According to rev-vdW-DF2, the reaction CO* → C* + O* on Ru(0001) precovered with 9.8 CO per nm² (1.02 nm² cell) has a C-O distance in the transition state (breaking bond) of 1.80 Å, a magnitude of the transition state's imaginary frequency (rigid slab) of 486 cm-1, a net Bader charge on the adsorbate in the transition state of -1.00 e and a zero-point correction to the forward barrier of -0.06 eV.